Simulation summary

Pb4GeCSn2 (space group P-4m2), (3,3) superlattice by GGA-PBEsol -> calculated band gap 0.00 eV
Mg4SSeTe2 (space group P4mm) by r2SCAN+D4 -> average electron effective mass 0.29 m0
ZrSeTe, sheet, two layers, turned 180°, Te over Zr by PBE+D3(BJ) -> lattice parameter a 3.753 Å, ⟨d_NN⟩ 2.762 Å, geometric thickness (center to center of the outermost atoms) 10.22 Å, spacing d between monolayer centers in the bilayer 6.669 Å
InSe (indium(II) selenide), ultrathin sheet, two monolayers stacked with a 180° twist, selenium above selenium by HSEsol -> CBM depth below vacuum 4.36 eV